DFT results

[DFT (PBEsol)] α-cristobalite SiO2(101) with 4.9 single silanols per nm², band of the O-H stretch of OH bonded to Si (one mode per cell) at the reacting site before the step Hf-O-H* + ZrCl4 → Hf-O-ZrCl3* + HCl (earlier: HfCl4 binds at O-H and loses Cl as HCl, then H2O replaces the grafted group's Cl with OH, releasing HCl (three times)), 1.6 nm² cell (remark: not checked against measurements): infrared band strength per cell for out-of-plane polarisation = 6.7 km/mol